Simulation summary

| Formula | Space group | Theory | Result |
|---|---|---|---|
| Pt3HfMg2 | #123 | DFT-r2SCAN | density of states within about 0.2 eV of the Fermi level 0.346 states/eV per atom; Drude plasma energy (mean over directions) 5.754 eV; Drude plasma energy (in the basal plane) 6.663 eV; Drude plasma energy (along c) 3.245 eV; resistivity times mean free path, ρλ (mean over directions) 12.67 10⁻¹⁶ Ω m²; resistivity times mean free path, ρλ (in the basal plane) 9.521 10⁻¹⁶ Ω m² |
| AuMoZr2 | #225 | PBEsol+DMFT | largest lasting moment of a d shell in the paramagnet 0.105 μB; largest instantaneous moment of a d shell 1.691 μB; mass enhancement of the quasiparticles 1.030 |
| NbMo2C2 | R-3m | r2SCAN+SOC | volume 12.0 Å³ per atom |
| Cu3Y2Si | #166 | DFT-PBEsol | density of states within about 0.2 eV of the Fermi level 0.564 states/eV per atom; shear modulus (Hill average) 53.39 GPa; Young's modulus (Hill average) 136.9 GPa; elastic constant C11 189.7 GPa; elastic constant C12 68.18 GPa; elastic constant C13 66.27 GPa |